Simulation summary

We ran DFT-PBEsol on Ti8Ta2C5 (P-1) and found that its DOS within ~0.4 eV of EF is 0.634 states/eV per atom.

When PtInF6 (P-1) is calculated with SCAN+rVV10, the DOS within ~0.4 eV of EF is 0.326 states/eV per atom.

When neutral C in an interstitial position in PdPtSn (P31m) (supercell size: 27 atoms) is calculated with GAM, the DOS within ~0.4 eV of EF is 0.269 states/eV per atom.

When a Cd-on-Sn substitution (site 2 of 3) in Ba2Rh3IrSn4 (P-4m2) (1/16 substitution) is calculated with mBEEF, the DOS within ~0.4 eV of EF is 0.589 states/eV per atom.

We ran vdW-DF3-opt2 on a neutral Ga antisite on the Te site in Y4GaTeSe2 (P2/m) (supercell size: 32 atoms) and found that its DOS within ~0.4 eV of EF is 0.405 states/eV per atom.

When Si4GeSn3 (Pmm2) is calculated with DFT (LDA), the DOS within ~0.4 eV of EF is 0.093 states/eV per atom.

When a neutral Cd-on-Zr antisite in ZrCd3 (Pm-3m) (32-atom cell) is calculated with GAM, the DOS within ~0.4 eV of EF is 0.695 states/eV per atom.

We ran SOGGA on a Zn-on-Cu substitution in TaPtCu4 (F-43m) (1/16 substitution) and found that its DOS within ~0.4 eV of EF is 0.410 states/eV per atom.

When a Ge-on-Al substitution (next to 6 Al, 4 Pt and 4 Rh) in RhPtNiAl3 (P4mm) (1/12 substitution) is calculated with DFT-PBEsol, the DOS within ~0.4 eV of EF is 0.412 states/eV per atom.

When a neutral Al vacancy defect (site 3 of 3) in Rh4PtAl5 (P4/mmm) (supercell size: 40 atoms) is calculated with DFT-r2SCAN, the DOS within ~0.4 eV of EF is 0.281 states/eV per atom.

We ran DFT-r2SCAN on As substituting for Al (site 3 of 3) in WAl5 (P6322) (10% As) and found that its DOS within ~0.4 eV of EF is 0.283 states/eV per atom.

We ran r²SCAN+SOC on a Sn-on-As substitution in Sc4PAsSb2 (P2/m) (1/4 substitution) and found that its DOS within ~0.4 eV of EF is 0.222 states/eV per atom.

When Mn3Fe2Si3 (P63/mcm) is calculated with DFT-HSE06, the DOS within ~0.4 eV of EF is 0.268 states/eV per atom, the spin polarization ratio near the Fermi energy is -37.07 % and the max. atomic spin moment ms is 3.707 μ_B.

We ran DFT-HSE06 on Ga7Al3 (P-1) and found that its DOS within ~0.4 eV of EF is 0.334 states/eV per atom.

When a P-on-C substitution (site 2 of 3) in Ta4TiC5 (R-3m) (1/20 substitution) is calculated with HSE12s, the DOS within ~0.4 eV of EF is 0.249 states/eV per atom.

We ran DFT-r2SCAN on a neutral F interstitial in CaCuO2 (P4/mmm) (32-atom cell) and found that its DOS within ~0.4 eV of EF is 0.208 states/eV per atom.

When a Hg-on-In substitution (12-fold site) in LaMnIn5 (P4/mmm) (1/20 substitution) is calculated with BEEF-vdW, the DOS within ~0.4 eV of EF is 0.608 states/eV per atom, the spin polarization ratio near the Fermi energy is -29.69 %, the cell spin magnetic moment is 10.83 μ_B and the max. atomic spin moment ms is 3.018 μ_B.

When a Pt-on-Ir substitution (site 1 of 3) in La2Ir4RhGe3 (C222) (1/12 substitution) is calculated with DFT-PBEsol (remark: doubtful: it relaxed to a cell whose proportions differ from the given one's by over 8%), the DOS within ~0.4 eV of EF is 0.606 states/eV per atom.

When a W-on-Mo substitution in Hf2MoPd (P4/mmm) (1/8 substitution) is calculated with DFT-r2SCAN, the DOS within ~0.4 eV of EF is 0.644 states/eV per atom.

We ran DFT-r2SCAN on HfRuCo4 (F-43m) and found that its DOS within ~0.4 eV of EF is 0.983 states/eV per atom, its spin polarization ratio near the Fermi energy is -55.48 % and its max. atomic spin moment ms is 1.760 μ_B.

When an Au-on-Ag substitution in Mg2NiAg (Fm-3m) (1/8 substitution) is calculated with optB88-vdW, the DOS within ~0.4 eV of EF is 0.430 states/eV per atom.

We ran r²SCAN-L on a neutral Au vacancy defect in FeRh4AuGa2 (P4/mmm) (supercell size: 32 atoms) and found that its DOS within ~0.4 eV of EF is 0.738 states/eV per atom, its spin polarization ratio near the Fermi energy is -0.25 %, its cell spin magnetic moment is 17.43 μ_B and its max. atomic spin moment ms is 3.111 μ_B.

When a Pb-on-Ga substitution in Ca3GaO (Pm-3m) (1/7 substitution) is calculated with DFT-HSE06, the DOS within ~0.4 eV of EF is 0.405 states/eV per atom.

When a Mn-on-Fe substitution in LaFeCN (P4/nmm) (1/8 substitution) is calculated with DFT-HSE06, the DOS within ~0.4 eV of EF is 0.262 states/eV per atom, the spin polarization ratio near the Fermi energy is 25.21 %, the cell spin magnetic moment is 17.82 μ_B and the max. atomic spin moment ms is 3.411 μ_B.